Q: What does hybrid DFT (HSE06) give for fluorine on the oxygen site next to nitrogen on the oxygen site in bixbyite Y2O3 (charge -1, spin 1/2, about C1 symmetry, nucleus: O with 4 Y at 2.21 to 2.29 Å, 2.25 Å from the atom with the most spin) (remark: this charge is never the stable one; the sign means little, as η is near 1)?
A: The quadrupole coupling eQVzz/h of ¹⁷O is 0.85 MHz and the field-gradient asymmetry η is 0.94.